First-principles data

Within rev-vdW-DF2, an antiparallel bilayer of GaSe-type AlS on GaS midway between AbbA BaaB and AbbA CbbC stacking (sites labeled bottom to top, uppercase for anions and lowercase for cations, strained to the same lattice parameter) (remark: not checked against measurements) is found to have an E_rel vs. AbbA BaaB stacking of 12.81 meV per unit cell, a distance from the top atomic plane of the lower layer to the bottom atomic plane of the upper layer of 3.267 Å and an electrostatic potential difference (vacuum above minus vacuum below) of 25.9 mV.
Within rev-vdW-DF2, a bilayer of GaSe-type In2SeTe (Se-In-In-Te from the bottom) in AbbA AccA stacking (stacking notation starts at the bottom, capitals mark anions) (remark: not checked against measurements; sensitive to the choice of valence shells) is found to have an E_rel vs. AbbA BaaB stacking of 92.30 meV per unit cell and a distance from the top atomic plane of the lower layer to the bottom atomic plane of the upper layer of 3.943 Å.
Within optB86b-vdW, a bilayer of GaSe-type Ga2SSe (S-Ga-Ga-Se from the bottom) in AbbA AccA stacking (stacking notation starts at the bottom, capitals mark anions) (remark: not checked against measurements; sensitive to the choice of valence shells) is found to have an E_rel vs. AbbA BaaB stacking of 65.14 meV per unit cell and a distance from the top atomic plane of the lower layer to the bottom atomic plane of the upper layer of 3.789 Å.
an antiparallel bilayer of GaSe-type InTe midway between AbbA BaaB and AbbA CbbC stacking (stacking notation starts at the bottom, capitals mark anions) was studied in rev-vdW-DF2 (remark: not checked against measurements; sensitive to the choice of valence shells), where its E_rel vs. AbbA BaaB stacking equals 19.61 meV per unit cell and its distance from the top atomic plane of the lower layer to the bottom atomic plane of the upper layer equals 3.401 Å.